- ordered Sn₀.₅Ge₀.₅S₀.₂₅Se₀.₇₅ [Pm], 1 GPa: PBEsol0 theoretical band gap 1.50 eV
- CdZn3S3Se [R3m], -1.5% uniaxial strain along [0001]: GW (G0W0 from PBE) theoretical band gap 2.38 eV
- CdHfAs₂O₈ [I-4m2], ε_biax = -0.8% in the (001) plane: PBE theoretical band gap 2.85 eV
- Mg₂MnSe₃ [C2/m], ε_biax = +2% in the (100) plane: PBEsol theoretical band gap 0.90 eV
- rhombohedral BiAlO3 [R3c]: LDA theoretical band gap 2.77 eV
- HfVO₄ [P-42₁m], spin polarisation off: TPSS theoretical band gap 0.00 eV
- ordered In₀.₂₅Al₀.₇₅P₀.₅As₀.₅ [Pmm2], +1.6% uniaxial strain parallel to [100]: HSE06@PBE theoretical band gap 1.93 eV
- Y₆TeO₁₂ [R-3]: HSE06@PBE theoretical band gap 4.27 eV
- BiSbSe₃ [Cc], +2% biaxial (100) strain at constant perpendicular cell length: PBE theoretical band gap 0.70 eV
- GeO2 [P63/mmc]: HSE06@PBE theoretical band gap 4.86 eV; vs lab value: GeO2 (rutile, P42/mnm): band gap 4.6 eV
- LiBiO₂ [P4mm]: PBE+D3(BJ) theoretical band gap 1.53 eV
- Ge₂SiC [Pmm2], 6 GPa: PBEsol theoretical band gap 0.00 eV